compound & theory & remark & minimum adsorbate–surface Si–Mo distance [Å] & minimum adsorbate–surface H–Mo distance [Å] & d(Si–H) in the adsorbate [Å] & d(Si–I) in the adsorbate [Å] \\
\hline
adsorbed SiHI on Mo(110) & rev-vdW-DF2 & some starts fell apart, so it may be short-lived & 2.46 & 1.84 & 1.71 & 2.47 \\